{"formula": "tetragonal BaCuZnP2 (barium copper zinc phosphide)", "sg": "No. 119", "case": "wavelength: 633, thickness: 10", "xc": "GGA-PBEsol", "chroma C*": 3, "solar absorption efficiency of a flat surface [%]": 59, "light transmittance τ_v for a 10-nm-thick layer [%]": 48, "energy width of the hyperbolic regime [eV]": 0.00}
{"formula": "tetragonal BaIn2Te4 (barium indium telluride)", "sg": "No. 97", "xc": "r2SCAN+rVV10", "magnetic moment [Bohr magnetons per atom]": 0.00}
{"formula": "cubic Na3Sb", "xc": "r²SCAN", "high-frequency dielectric constant": 8.04, "frequency of the softest optical mode at the Brillouin-zone center [cm⁻¹]": 85, "highest zone-centre phonon wavenumber with the longitudinal-optical (LO) correction [cm⁻¹]": 176, "mean infrared-active phonon frequency [cm⁻¹]": 86}
{"formula": "trigonal BiRhTe (bismuth rhodium telluride)", "sg": "No. 156", "xc": "r2SCAN+rVV10", "calculated bandgap [eV]": 0.00}